DFT results

Task: estimate the transition-state theory on r2SCAN+rVV10 result for the reaction O-[C3H9Si]* + Ru(EtCp)2 → O-Ru(EtCp)* + [C3H9Si]EtCp (Ru(EtCp)2 = bis(ethylcyclopentadienyl)ruthenium) at a full inhibitor layer of hexamethyldisilazane (bound by SiMe3(NHSiMe3) + H* → SiC3H9* + SiC3H11N; 2.8 per nm²) on non-crystalline SiO2 with 4.1 surface OH groups per square nanometer (1.45 nm² supercell, gas pressure 10 Pa) (remark: not checked against measurements; from a constrained structure, not a true saddle; one patch of a glass that a learned potential made; the slab has a lower form; with estimated vibrations).
Answer: Arrhenius activation energy referenced to the adsorbed state at 250 °C 4.21 eV, log10 of the attempt frequency for reaction from the adsorbed state in s⁻¹ at 250 °C 11.1, decadic logarithm of the rate coefficient in s⁻¹ for reaction out of the adsorbed state at 250 °C -29.5 and log10 of the fraction of impinging molecules that react at 250 °C -42.9